Calculated properties

Q: What does PBE0-D3(BJ) on r2SCAN+rVV10 geometries give for the reaction In-O + HBr → In-Br + H-O of one molecule with one In-O bond in InGaZnO4 with an amorphous structure (at a representative 2.2 Å In–O bond, with the attacked In coordinated by 5 O, and the leaving O by 2 Zn and 2 In at 103°, 104° and 105° to that bond) (remark: a learned potential made the glass; the molecule falls apart with no barrier)?
A: The computed band gap Eg of the simulation cell (Γ point, product) is 3.10 eV.